We ran PBEsol on HSE06 geometries on the mean line of the regular Si atoms inside the amorphous SiO2 on the channel's upper face in a stack of HfO₂ on Si(001) with a nitrided SiO₂ interfacial layer (remark: one small model of the interface; the frozen core made Si's shifts 12% too large in test molecules) and found that its standard deviation of per-atom Si 2p shifts in the initial-state approximation is 0.27 eV.